DFT results

[rev-vdW-DF2//r2SCAN+rVV10] (100) surface of β-ZrF4 with one ZrF4 unit added, reaction Zr(tfac)2* + 2 F* → ZrF2(tfac)2(g) (tfac = trifluoroacetylacetonate) at the added Zr atom (originally bonded to 6 F), 1.54 nm^2 surface supercell (remark: not checked against measurements): E_des of the etch product = 2.00 eV
[HSE06-D3(BJ)//r2SCAN+rVV10] five-coordinate site of α-AlF3(01-12), reaction Al(tfac)* + 2 F* → Al vacancy + AlF2(tfac)(g) (tfac = trifluoroacetylacetonate) at a top Al atom (originally bonded to 5 F), 1.92 nm^2 surface supercell (remark: not checked against measurements): E_des of the etch product = 5.41 eV
[rev-vdW-DF2//r2SCAN+rVV10] GaF3 (amorphous), reaction Ga(HCOO)* + 2 F* → Ga vacancy + GaF2(HCOO)(g) at a top Ga atom (originally bonded to 5 F), 1.39 nm^2 surface supercell (remark: not checked against measurements; one site of one small amorphous model): E_des of the etch product = 2.38 eV
[RPBE//r2SCAN+rVV10] β-ZrF4(-111), reaction Zr(OCH3)4* → Zr vacancy + Zr(OCH3)4(g) at a top Zr atom (originally bonded to 6 F), 1.80 nm² cell (remark: not checked against measurements; a state may be metastable): E_des of the etch product = -0.02 eV
[HSE06-D3(BJ)//r2SCAN+rVV10] (0001) surface of fluorinated α-Al2O3, 10.2 F atoms/nm², reaction AlCl* + 2 F* → Al vacancy + AlF2Cl(g) at a top Al atom (originally bonded to 3 F and 3 O), rebuilt surface geometry, in-plane cell area 1.37 nm² (remark: not checked against measurements; the surface has many rebuilt forms, and lower ones may exist): E_des of the etch product = 4.85 eV
[r2SCAN+rVV10] (10-14) MgCl2 surface, reaction Mg(dmpe)* + 2 Cl* → Mg vacancy + MgCl2(dmpe)(g) (dmpe = 1,2-bis(dimethylphosphino)ethane) at a top Mg atom (originally bonded to 5 Cl), 1.56 nm^2 surface supercell (remark: not checked against measurements): E_des of the etch product = 3.35 eV
[HSE06-D3(BJ)//r2SCAN+rVV10] (01-12) InF3 surface, reaction In(CF3COO)2* + F* → In vacancy + InF(CF3COO)2(g) at a top In atom (originally bonded to 6 F), 1.17 nm^2 surface supercell (remark: not checked against measurements; a state may be metastable): E_des of the etch product = 4.58 eV
[rev-vdW-DF2//r2SCAN+rVV10] α-PdCl2(110), reaction PdI* + Cl* → Pd vacancy + PdClI(g) at a top Pd atom (originally bonded to 4 Cl), 1.55 nm² cell (remark: not checked against measurements; another spin state is close in energy): E_des of the etch product = 4.62 eV
[rev-vdW-DF2//r2SCAN+rVV10] bare (110) surface of rutile SnO2, reaction Sn(OiPr)4* + 4 H* (on O) → Sn vacancy holding 4 H + Sn(OiPr)4(g) at a top Sn atom (originally bonded to 5 O), 1.29 nm^2 surface supercell (remark: not checked against measurements; a state may be metastable; sensitive to the slab's thickness): E_des of the etch product = 2.92 eV
[r2SCAN+rVV10] (001) SnF4 surface, reaction Sn(Me2amd)2* + 2 F* → Sn vacancy + SnF2(Me2amd)2(g) (Me2amd = N,N'-dimethylacetamidinate) at a top Sn atom (originally bonded to 6 F), 1.65 nm^2 surface supercell (remark: not checked against measurements): E_des of the etch product = 4.74 eV
[rev-vdW-DF2//r2SCAN+rVV10] (110) ZnF2 surface, reaction Zn(CF3COO)2* → Zn vacancy + Zn(CF3COO)2(g) at a top Zn atom (originally bonded to 5 F), 1.65 nm^2 surface supercell (remark: not checked against measurements; a state may be metastable): E_des of the etch product = 3.21 eV
[HSE06-D3(BJ)//r2SCAN+rVV10] bare (100) facet of CaO, reaction CaCl2(py)2* + 2 H* (on O) → Ca vacancy holding 2 H + CaCl2(py)2(g) (py = pyridine) at a top Ca atom (originally bonded to 5 O), 1.37 nm^2 surface supercell (remark: not checked against measurements; a state may be metastable; crowded by its periodic images): E_des of the etch product = 3.72 eV
[ωB97M-V//r2SCAN+rVV10] YF3(010) with an extra YF3 formula unit, reaction YCl2* + F* → YFCl2(g) at the added Y atom (originally bonded to 6 F), 1.66 nm^2 surface supercell (remark: not checked against measurements): E_des of the etch product = 3.12 eV
[HSE06-D3(BJ)//r2SCAN+rVV10] (110) CuCl surface, reaction Cu(C2H5)* → Cu vacancy + Cu(C2H5)(g) at a top Cu atom (originally bonded to 3 Cl), 1.60 nm^2 surface supercell (remark: not checked against measurements; the whole slab distorted, so it may not be the real surface): E_des of the etch product = 2.46 eV
[HSE06-D3(BJ)//r2SCAN+rVV10] amorphous HfF4, reaction HfH4* → Hf vacancy + HfH4(g) at a top Hf atom (originally bonded to 6 F), 1.39 nm² cell (remark: not checked against measurements; includes a rearrangement of the surface; one site of one small amorphous model): E_des of the etch product = 4.22 eV
[ωB97M-V//r2SCAN+rVV10] (110) CuBr surface, reaction Cu(py)* + Br* → Cu vacancy + CuBr(py)(g) (py = pyridine) at a top Cu atom (originally bonded to 3 Br), 1.78 nm^2 surface supercell (remark: not checked against measurements; the whole slab distorted, so it may not be the real surface): E_des of the etch product = 2.08 eV
[rev-vdW-DF2//r2SCAN+rVV10] fluorinated monoclinic ZrO2(-111), with 18.0 F per nm², reaction Zr(OCH3)3* + F* → Zr vacancy + ZrF(OCH3)3(g) at a top Zr atom (originally bonded to 6 F; already out on the surface, 6.4 Å from its lattice site), in a rebuilt form of the surface, 1.33 nm² cell (remark: not checked against measurements; includes a rearrangement of the surface; the surface has many rebuilt forms, and lower ones may exist; the surface is metastable, as it has a lower form): E_des of the etch product = 2.62 eV
[rev-vdW-DF2//r2SCAN+rVV10] (111) BaF2 surface, reaction Ba(C2H5)* + F* → Ba vacancy + BaF(C2H5)(g) at a top Ba atom (originally bonded to 7 F), 1.48 nm^2 surface supercell (remark: not checked against measurements): E_des of the etch product = 5.15 eV
[HSE06-D3(BJ)//r2SCAN+rVV10] (110) MgF2 surface, reaction Mg(SCH3)2* → Mg vacancy + Mg(SCH3)2(g) at a top Mg atom (originally bonded to 5 F), 1.58 nm^2 surface supercell (remark: not checked against measurements; a state may be metastable): E_des of the etch product = 4.85 eV
[rev-vdW-DF2//r2SCAN+rVV10] sixfold-coordinated site on ScF3(100), reaction Sc(Me2amd)* + 2 F* → Sc vacancy + ScF2(Me2amd)(g) (Me2amd = N,N'-dimethylacetamidinate) at a top Sc atom (originally bonded to 6 F), 1.62 nm^2 surface supercell (remark: not checked against measurements; includes a rearrangement of the surface; the vacancy's form may be peculiar to r2SCAN+rVV10): E_des of the etch product = 4.36 eV
[rev-vdW-DF2//r2SCAN+rVV10] (110) NiF2 surface, reaction Ni(NMe2)2* → Ni vacancy + Ni(NMe2)2(g) at a top Ni atom (originally bonded to 5 F), 1.20 nm^2 surface supercell (remark: not checked against measurements; its electronic state is in doubt): E_des of the etch product = 2.16 eV
[RPBE//r2SCAN+rVV10] (111) CaF2 surface, reaction Ca(CO)2* + 2 F* → Ca vacancy + CaF2(CO)2(g) at a top Ca atom (originally bonded to 7 F), 1.52 nm^2 surface supercell (remark: not checked against measurements; a state may be metastable): E_des of the etch product = 1.40 eV
[rev-vdW-DF2//r2SCAN+rVV10] (0001) LaF3 surface, reaction La(OH)3* → La vacancy + La(OH)3(g) at a top La atom (originally bonded to 9 F), 1.33 nm^2 surface supercell (remark: not checked against measurements): E_des of the etch product = 5.58 eV
[RPBE//r2SCAN+rVV10] (101) facet of anatase TiO2, fluorinated with 10.3 F per nm², reaction Ti(HCOO)4* → Ti vacancy + Ti(HCOO)4(g) at a top Ti atom (originally bonded to 4 O and 2 F), 1.16 nm^2 surface supercell (remark: not checked against measurements): E_des of the etch product = 0.94 eV
[rev-vdW-DF2//r2SCAN+rVV10] β-PbF2(111), reaction Pb(py)* + 2 F* → Pb vacancy + PbF2(py)(g) (py = pyridine) at a top Pb atom (originally bonded to 7 F), 1.35 nm² cell (remark: not checked against measurements; the vacancy's form may be peculiar to r2SCAN+rVV10): E_des of the etch product = 2.96 eV